Calculated properties

At the r2SCAN level, an O atom (bonded to 3 In and 1 Ga; 3.11 Å from the defect) at an O vacancy with one H 2.1 Å away (charge -1; as H on metal; the missing O was bonded to 1 In and 2 Ga; the metals nearest to the vacant site are Ga at 1.4 Å, In at 1.7 Å, Ga at 2.5 Å, Ga at 3.4 Å and Ga at 3.4 Å) in amorphous In-Ga oxide (In:Ga = 1:1) (remark: such values missed their lab check; a learned potential made the glass; the structure isn't a minimum in HSE06; metals trap two of the electrons, and in HSE06 such forms are almost never as stable as charge +1; the sign means little, as η is near 1) shows a ¹⁷O C_Q of -1.33 MHz and an EFG asymmetry parameter η of 0.93.
At the HSE06 on r2SCAN+rVV10 geometries level, calcium and germanium co-doped GaN, hexagonal BN-like polymorph with planarity enforced, 12.5% and 12.5% of cation sites respectively (stress-free, one quasi-random Ga36Ca6Ge6N48 cell) (remark: not checked against measurements) shows a ΔE$_v$ relative to wurtzite (anion alignment) of 0.04 eV and a ΔE$_c$ relative to wurtzite (anion-aligned) of -0.01 eV.
At the ωB97M-V/SMD//B3LYP-D4 level, the wet chemical oxidation of the Ga-Sb bond in GaSb (cluster model GaCl$_2$(H$_2$O)-SbH$_2$) by aqueous Br$_2$ (3 further explicit waters, etchant at 1 mol/L, multistep oxidation) (remark: this method missed its lab check; a deeper minimum may come first, from which it would be higher; rough, as its top isn't a saddle; the metal has fewer neighbors than in many solids, so may react far more easily than its film; the metal may hold too few waters; ωB97M-V's barriers on metals are below measured ones) shows a Gibbs energy of activation at 25 °C taken as the largest increase from the reactants or any preceding minimum of 7.8 kJ mol⁻¹ and a lg(k/s⁻¹) per bond from Eyring theory at 25 °C and c(etchant) = 1 mol/L of 11.4.
At the level of a mean-field microkinetic model on RPBE//rev-vdW-DF2 (worse than guessing on published processes), thermal atomic layer deposition of MoSi$_2$ on the Si-terminated (10$\bar{1}$1) surface of hexagonal MoSi$_2$ using sequential Mo(PF$_3$)$_6$, SiCl$_4$ and H$_2$ pulses (doses: 10 Pa for 2 s then 100 Pa for 10 s then 100 Pa for 10 s, with 5 s purges) (remark: this model missed its lab check; no growth of MoSi2; that may be false, as this functional puts deposition too far uphill) shows a net per-cycle Mo growth at 100 °C of 0.00 atoms/nm², a net per-cycle Si growth at 100 °C of 0.00 atoms/nm², a net per-cycle Mo growth at 200 °C of 0.00 atoms/nm², a net per-cycle Si growth at 200 °C of 0.00 atoms/nm², a net per-cycle Mo growth at 300 °C of 0.00 atoms/nm² and a net per-cycle Si growth at 300 °C of 0.00 atoms/nm².